First-principles data

At the r2SCAN meta-GGA level, rhombohedral Y2Fe17 (space group R-3m) shows a crystal density of 7.17 g/cm3, an energy relative to competing phases of 12 meV atom⁻¹, an atomization energy per atom of 4.60 eV atom⁻¹ and a DOS(E_F) of 0.49 per eV per atom. In experiments on Y2Fe17 (Th2Ni17 type, P63/mmc), the density is 7.266 g/cm³ (X-ray density). At the r2SCAN+rVV10 level, Hf₂(PO₄)₂(SO₄) (space group Pc, monoclinic) shows a crystal density of 4.44 g/cm3, an energy relative to competing phases of -13 meV atom⁻¹ and an atomization energy per atom of 6.15 eV atom⁻¹. According to r2SCAN+U, Sr₂CuSb₂O₈ (space group C2/m, monoclinic) has a crystal density of 5.46 g/cm3 and an energy relative to competing phases of 81 meV atom⁻¹. At the r2SCAN meta-GGA level, SrIr₂O₆ (space group P3̄1m, trigonal) shows a crystal density of 7.46 g/cm3, an energy relative to competing phases of 13 meV atom⁻¹ and an atomization energy per atom of 5.08 eV atom⁻¹. According to r2SCAN+D4, TeF₄ (tellurium tetrafluoride) (space group P2₁2₁2₁, orthorhombic) has a crystal density of 4.59 g/cm3 and an energy relative to competing phases of -193 meV atom⁻¹. Measurements on TeF4 (P212121) find a density of 4.21 g/cm³ (orthorhombic, single crystal, from lattice constants, X-ray diffraction). At the r2SCAN meta-GGA level, Y3Ge5 (space group P-62c) shows a crystal density of 6.07 g/cm3, an energy relative to competing phases of 0 meV atom⁻¹, an atomization energy per atom of 4.75 eV atom⁻¹ and a DOS(E_F) of 0.22 per eV per atom. According to r2SCAN meta-GGA, Ca₂TmNbO₆ (space group Imm2, orthorhombic) has a crystal density of 5.15 g/cm3 and an energy relative to competing phases of 148 meV atom⁻¹. According to r2SCAN meta-GGA, YCu₂Sn₂ (space group P4/nmm, tetragonal) has a crystal density of 7.44 g/cm3, an energy relative to competing phases of 48 meV atom⁻¹, an atomization energy per atom of 4.05 eV atom⁻¹ and a DOS(E_F) of 0.30 per eV per atom. According to r2SCAN meta-GGA, Ba₂VN₃ (space group Cmce, orthorhombic) has a crystal density of 5.51 g/cm3, an energy relative to competing phases of -181 meV atom⁻¹ and an atomization energy per atom of 5.14 eV atom⁻¹. At the r2SCAN meta-GGA level, ZrTi₃N (space group Pm3̄m, cubic) shows a crystal density of 5.43 g/cm3, an energy relative to competing phases of 137 meV atom⁻¹, an atomization energy per atom of 5.66 eV atom⁻¹ and a DOS(E_F) of 0.85 per eV per atom. According to r2SCAN+U, MgMnGe₂O₆ (space group R3, rhombohedral) has a crystal density of 5.28 g/cm3 and an energy relative to competing phases of 17 meV atom⁻¹. According to r2SCAN meta-GGA, La2S3 (space group P21/m) has a crystal density of 4.53 g/cm3, an energy relative to competing phases of 37 meV atom⁻¹ and an atomization energy per atom of 5.82 eV atom⁻¹. When La2S3 (phase not stated) is measured, the density is 5000 kg/m³ and the cohesive energy is 6.04 eV per atom (heats of formation). At the r2SCAN meta-GGA level, MgW₃N₄ (space group Pm3̄m, cubic) shows a crystal density of 13.15 g/cm3, an energy relative to competing phases of 581 meV atom⁻¹, an atomization energy per atom of 5.79 eV atom⁻¹ and a DOS(E_F) of 0.42 per eV per atom. According to r2SCAN+rVV10, TaIr₅ (space group Cmmm, orthorhombic) has a crystal density of 21.75 g/cm3, an energy relative to competing phases of 42 meV atom⁻¹, an atomization energy per atom of 8.18 eV atom⁻¹ and a DOS(E_F) of 0.54 per eV per atom. At the r2SCAN+rVV10 level, B2 FeCo (space group Pm3̄m, cubic) shows a crystal density of 8.42 g/cm3, an energy relative to competing phases of -21 meV atom⁻¹, an atomization energy per atom of 5.18 eV atom⁻¹ and a DOS(E_F) of 0.32 per eV per atom. Experimentally, FeCo (Pm-3m) has a density of 8.2 g/cm³ (wairauite). According to r2SCAN meta-GGA, SrAu₃In₃ (space group Pmmn, orthorhombic) has a crystal density of 10.35 g/cm3, an energy relative to competing phases of -24 meV atom⁻¹, an atomization energy per atom of 3.30 eV atom⁻¹ and a DOS(E_F) of 0.34 per eV per atom.